Calculated properties

Calculations on the gas-phase dissociation Cu(NH2)(acac)⁻ → Cu(NH2) + acac⁻ (acac: acetylacetonato) with ωB97M-V//ωB97X-D3(BJ) (remark: not checked against measurements; the double hybrid and the other functionals disagree) yield a dissociation energy (T = 0 K) of 2.01 eV. With DFT-PBEsol, we obtain for polar orthorhombic (Pca21) ZrO2 with Sc on 6.25% of the cation sites and compensating vacancies on 1.56% of the O sites ((111) film at +2% biaxial strain, one quasi-random Zr30Sc2O63 cell, uniform polarization reversal with the polar and spacer layers swapping roles) (remark: the same calculation in r2SCAN+rVV10 missed its lab check; real films switch at far lower fields) a forward-switching intrinsic E<sub>c</sub>, from the steepest gradient of the energy–polarization path of 5.2 MV/cm and an intrinsic coercive field from the maximum slope of the switching path, backward of 4.4 MV/cm. With r2SCAN+rVV10//rev-vdW-DF2, we obtain for breakdown of CCN already adsorbed on rhodium (211) into CN* and adsorbed C (remark: not checked against measurements; the slab's lower magnetic state isn't used) a reaction energy with each species adsorbed separately of -1.28 eV. With r2SCAN+rVV10, we obtain for a Pca2_1 HfO<sub>2</sub> (111) slab in vacuum (8 cation layers) (c-axis polarization, substitution of 2 F for one O on both sides of the slab (4 per side, cell area 45 Å²)) (remark: not checked against measurements) a polymorph energy of the bulk from which the slab was cut, measured from the monoclinic (P21/c) bulk of 44.8 meV per cation, a vacuum-level shift on going from the negatively to the positively polarised face of -2.36 eV and a ΔIP vs. bare film (bulk VBM reference, mean of both surfaces) of 1.58 eV. With scalar-relativistic r2SCAN, we obtain for a neutral Ar atom interacting with a neutral Tl atom in vacuum (energetically lowest electronic state obtained) an energy difference ΔE between the second-lowest and lowest electronic configurations found at a separation of 2.8 Å of 0.79 eV, an energy difference ΔE between the second-lowest and lowest electronic configurations found at a separation of 3 Å of 0.56 eV and an energy difference ΔE between the second-lowest and lowest electronic configurations found at a separation of 3.25 Å of 0.35 eV. With ωB97X-D3(BJ), we obtain for gaseous ZnMe2(NH3)⁺ (doublet, cation of: amminedimethylzinc) a q<sub>Hirshfeld</sub>(Zn) of 0.56 e, a least positive methyl ligand charge (Hirshfeld) of -0.07 e, a most positive Hirshfeld ligand charge q(CH3) of 0.14 e, a Hirshfeld charge on the NH3 ligand of 0.36 e, an unpaired spin population on zinc from Hirshfeld analysis of 0.13 and a lowest spin population on any one methyl ligand from Hirshfeld analysis of 0.18. Calculations on Na<sub>i</sub> migration in 4H-SiC (path: the lowest for long-range travel within one plane, charge +1) with DFT-HSE06 (remark: not checked against measurements) yield a migration barrier of 2.89 eV, a migration volume ΔV<sub>m</sub> = ∂E<sub>m</sub>/∂P of 3.4 Å^3, a rate of change of the diffusion barrier with equibiaxial tensile strain in the (001) plane of 110 meV/%, a (∂E<sub>m</sub>/∂ε)_min over orientations, uniaxial stress along [100], tension positive of 31 meV/% and a largest (most positive) strain coefficient of the migration energy among orientations, under uniaxial tension along [100] of 55 meV/%. With PBE0-D3(BJ)/SMD//B3LYP-D4 with no outer waters, we obtain for the aqueous conversion of [Zn(CN)(H2O)5]⁺ (octahedral, singlet, ligand bound by 1 C) to [Zn(CN)(H2O)4]⁺ (trigonal bipyramidal, singlet, ligand bound by 1 C) (balanced by liquid water; ligand, in any protonation state: cyanide) (remark: not checked against measurements) a Gibbs energy change under standard-state conditions at 25 °C of -6.1 kJ mol⁻¹. With r2SCAN on PBEsol geometries, we obtain for O atoms dispersed at random in the lattice interstices of NiSi (Pnma) (3.1 defects per 100 lattice sites) (remark: a cell changed shape, which a film might not allow) a DOS at E<sub>F</sub> of 0.26 states/(eV atom). With G₀W₀@r2SCAN + r2SCAN relaxation energies, we obtain for a C interstitial (C<sub>i</sub>) in Si (remark: a charge may not be stable; a lower state may be missing; not converged with the cell's size; not checked against measurements) an E(0/-) - E<sub>VBM</sub> of 1.13 eV. Experiment gives Si (Fd-3m) a defect level above the valence band of 1 eV (for C, acceptor (0/-), interstitial). With r2SCAN+rVV10, we obtain for wz-GaN with a cation-site Y concentration of 16.7% ((0001)-oriented film at +2% biaxial strain, single Ga<sub>40</sub>Y<sub>8</sub>N<sub>48</sub> special quasirandom structure) a mean in-plane Born effective charge of Ga (plane normal to c) of 2.70 e, a mean Born effective charge of gallium parallel to the c axis of 2.77 e, a mean in-plane Born effective charge of Y (plane normal to c) of 3.17 e, a mean Born effective charge of yttrium parallel to the c axis of 3.57 e, a mean in-plane Born effective charge of N (plane normal to c) of -2.78 e and a mean Born effective charge of nitrogen parallel to the c axis of -2.91 e. With HSE06-D3(BJ)//r2SCAN+rVV10, we obtain for the reaction H* + H* → H2(g) (recombinative desorption) at facing atoms of two dimer rows (Ge-H and Ge-H) on clean Si(001)-(2×1) apart from the reaction site (2.36 nm² slab cell) (remark: r2SCAN+rVV10 missed its lab check on barriers; a bare dimer is flat rather than buckled in some state; a state with two lone dangling bonds may have a lower, spin-polarized form) an activation energy barrier (E<sub>a</sub>) of 2.03 eV and an E<sub>b</sub>,rev referenced to the adsorbed products of 0.42 eV. Calculations on an O atom (bonded to 3 In and 1 Ga at 1.95 to 2.25 Å) in non-crystalline In–Ga–Zn oxide with [In]:[Ga]:[Zn] = 3:1:1 (quenched sample no. 4, free of defects) with HSE06 on r2SCAN geometries (remark: such values missed their lab check; a learned potential made the glass) yield a ¹⁷O quadrupole coupling C_Q (eQV_zz/h) of 2.66 MHz. With ωB97M-V//ωB97X-D3(BJ), we obtain for the gas-phase dipolar dissociation e⁻ + Ir(CO)<sub>4</sub> → Ir(CO)<sub>3</sub>⁻ + CO⁺ + e⁻ (remark: not checked against measurements) a thermochemical reaction threshold ΔE(0 K) of 13.10 eV. With r2SCAN+rVV10, we obtain for an N atom (in C12H29HfN3; bonded to 2 C and Hf; N-C 1.38 to 1.46 Å, N-Hf 2.10 Å) of the adsorbed product of the step O-Hf(NEt2)3* + H → O-Hf(NEt2)2(NEtCHMe)* + H2 (earlier: Hf(NEt2)4 binds at O-H and loses NEt2 as HNEt2) on (101)-oriented α-cristobalite SiO<sub>2</sub> with a single-silanol surface concentration of 4.9 × 10¹⁴ cm⁻² (at a coverage of 0.61/nm²) (remark: the product may have lower forms) a vertical offset Δz from the highest non-H atom of the pre-adsorption surface of 2.3 Å. With ωB97M-V/SMD//B3LYP-D4, we obtain for the aqueous cleavage of the Si-O bond of Si(OH)3-OSi(OH)3 (a cluster model of SiO2) by HF2⁻ (no further explicit waters, etchant at 1 mol/L, associative path) (remark: this method missed its lab check; the change with temperature is unreliable; with so few waters the separated reactants lie too high, so the etchant seems too reactive) a maximum Gibbs energy rise from the reactants or any minimum to a later transition state at 80 °C of 44.2 kJ mol⁻¹ and a log10 of the pseudo-first-order Eyring rate constant per bond in s⁻¹ at 80 °C and 1 mol/L etchant of 6.3. With ωB97M-V//ωB97X-D3(BJ), we obtain for the gas-phase dissociation ZnH(NEtMe)⁻ → ZnH + NEtMe⁻ (remark: not checked against measurements; the ion is at best metastable) a dissociation energy (T = 0 K) of 2.10 eV. Calculations on CH<sub>3</sub>CC on Al/Ni-terminated NiAl(110) at an initial Al adatom coverage of 12.8 × 10¹⁴ cm⁻² (simulation cell of 0.94 nm² in the surface plane) with rev-vdW-DF2 (remark: this method missed its lab check on clean surfaces) yield a formation energy (reference species: CH<sub>4</sub>(g), H<sub>2</sub>(g)) of 3.83 eV and a ΔE<sub>ads</sub> relative to the clean surface (positive = weaker adsorption) of 0.30 eV. With r2SCAN+rVV10, we obtain for wz-Al<sub>0.75</sub>Sc<sub>0.25</sub>N with a cation-site B concentration of 8.33% ((0001) film, equibiaxial strain -1%, one SQS realization (Al<sub>32</sub>Sc<sub>12</sub>B<sub>4</sub>N<sub>48</sub>), single polarization domain) (remark: this method missed its lab check) an effective d<sub>33</sub> of a film clamped by its substrate, along the film normal of 7.30 pm/V. Calculations on Ru at the Σ5 (310)[001] symmetric tilt grain boundary in fcc Cu (substituting for Cu, 4.95 solute atoms per nm²) with LDA + Landauer transport (remark: the same calculation in r2SCAN missed its lab check on pure metals' clean boundaries; what a magnetic solute adds depends strongly on the functional; the functionals differ on the solute's moment; may not be converged; its magnetic state is unsure) yield a segregation-induced change in GB specific resistance of 0.477 fΩ m², a specific resistance of 0.625 fΩ m², a mean electron reflectance of 41.7 % and a G/A (Landauer) of 0.6680 ×10¹⁵ S/m². With ωB97M-V//r2SCAN+rVV10, we obtain for the reaction Zn* + 2 F* + Ga(NMe2)3(g) → Zn vacancy + ZnF(NMe2)(g) + GaF(NMe2)2(g) at a top Zn atom (originally bonded to 5 F) on ZnF<sub>2</sub>(110) surface (lateral cell area of 1.65 nm²) (remark: r2SCAN+rVV10 missed its lab check on which materials etch) an overall reaction energy, normalized per atom removed of 3.74 eV. Calculations on the gas-phase dissociative ionization e⁻ + GeMeCl → GeCl⁺ + CH3 + 2 e⁻ with CCSD(T)//ωB97X-D3(BJ) (remark: not checked against measurements) yield a thermochemical reaction threshold ΔE(0 K) of 10.09 eV. With LAK on r2SCAN geometries, we obtain for an O atom (bonded to 1 In and 2 Ga; 2.58 Å from the defect) at an O vacancy holding one H (charge +1; as H on metal; the missing O was bonded to 1 In and 3 Ga; nearest metals Ga at 2.0 Å, In at 2.3 Å, Ga at 2.4 Å, Ga at 2.9 Å and In at 3.6 Å) in a-InGaO (In:Ga = 1:5) (remark: such values missed their lab check; a learned potential made the glass) a ¹⁷O quadrupole coupling C_Q (eQV_zz/h) of 3.29 MHz. With harmonic transition-state theory on RPBE//rev-vdW-DF2, we obtain for the reaction Cu(CH3CH(CH2)CH3)* → Cu* + CH3CH(CH2)CH3* on Al-terminated θ-CuAl2(001) a log10 of the forward rate coefficient in s⁻¹ at 200 °C of 7.3, a log10 of the forward rate coefficient in s⁻¹ at 300 °C of 8.2 and a log10 of the forward rate coefficient in s⁻¹ at 400 °C of 8.8. With ωB97X-D3(BJ), we obtain for the product complex of the gas-phase silylation Pt(acac)2 + Si2H6 → Pt(SiH3)(acac) + SiH3OC(CH3)(CHC(CH3)(O)) (singlet; acac: acetylacetonate) an interatomic distance R(Pt-O) for the bond cleaved during the reaction of 2.26 Å, a MBO of the Pt–O bond that breaks in the reaction of 0.17, a d(Si–Si) of the breaking bond of 3.42 Å, a Mayer bond order of the breaking Si–Si bond of 0.04, a Pt–Si separation for the bond created by the reaction of 2.29 Å and a Mayer bond index of the Pt-Si bond that the reaction creates of 1.05. With r2SCAN+rVV10, we obtain for the reaction Sn-O + HF → Sn-F + H-O of one molecule with one Sn-O bond in vitreous SnO<sub>2</sub> (for one representative 2.25 Å Sn–O bond, attacked Sn coordinated by 6 O, leaving O by 3 Sn, at 106° and 118° to the breaking bond) (remark: this method missed its lab check on reaction energies; a learned potential made the glass; other bonds change too; the search is unsure in glasses with a metal; the molecule splits at another bond first) an energy of the product minus that of the free molecule plus the empty glass of 0.45 eV. Calculations on substitutional Ga on the Mo site (Ga<sub>Mo</sub>) in 2H-MoSe<sub>2</sub> (P6<sub>3</sub>/mmc) with r2SCAN+rVV10 with HSE06 band edges (remark: a charge may not be stable; this method missed its lab check) yield an E(2-/3-) - E<sub>VBM</sub> of 1.35 eV and an E<sub>CBM</sub> - E(2-/3-) of 0.04 eV. With RPBE, we obtain for the exchange of a solute Nb atom with a neighboring Au vacancy in Au (Fm-3m) (hop length 2.92 Å, hop vector (0, 0.5, 0.5) in units of the lattice vectors a, b, c) (remark: not checked against measurements; sensitive to the k-points; not relaxed in its magnetic state; may depend on the cell's size) an activation barrier for the jump of 1.08 eV. With r2SCAN+rVV10, we obtain for HBr/Ru(0001), clean surface (coverage 0.99 × 10¹⁴ cm⁻², molecular state) (remark: at best metastable, as a reacted form is lower in r2SCAN+rVV10) an adsorbate charge state from Bader charge analysis (net charge, electron gain negative) of 0.07 e and a work function change upon adsorption of -0.58 eV. Calculations on the H-transfer step from adsorbed CH<sub>3</sub>NHCH to the W(110) surface, CH<sub>3</sub>NHCH* → CH<sub>3</sub>NHC* + H* with harmonic transition-state theory on r2SCAN+rVV10//rev-vdW-DF2 (remark: the same calculation in rev-vdW-DF2 missed its lab check on barriers) yield a log10 of the forward rate coefficient in s⁻¹ at 200 °C of 11.2, a log10 of the forward rate coefficient in s⁻¹ at 300 °C of 11.6, a log10 of the forward rate coefficient in s⁻¹ at 400 °C of 11.8 and a log10 of the backward rate constant in site⁻¹ s⁻¹ at 300 °C and unit coverages of 4.3. Calculations on H<sub>i</sub> migration in V<sub>2</sub>AlC (P6<sub>3</sub>/mmc) (along [001], the slowest diffusion direction, tunneling neglected) with PBEsol + harmonic transition-state theory on rescaled r2SCAN geometries and vibrations (remark: not checked against measurements) yield a log10 of the diffusion coefficient in m²/s at 100 °C of -35.4, a log10 of the diffusion coefficient in m²/s at 400 °C of -21.8, a log10 of the diffusion coefficient in m²/s at 800 °C of -15.5, a diffusion E<sub>a</sub> (local Arrhenius slope, 400 °C) of 2.25 eV and a log10 of the diffusion pre-exponential factor D<sub>0</sub> (m²/s) at 400 °C of -4.9. With RPBE//rev-vdW-DF2, we obtain for CH<sub>3</sub>CHC adspecies on the Si-terminated (011) surface of IrSi (cell axes b < a < c) (remark: the same calculation in rev-vdW-DF2 missed its lab check) a formation energy (reference species: CH<sub>4</sub>(g), H<sub>2</sub>(g)) of 3.79 eV.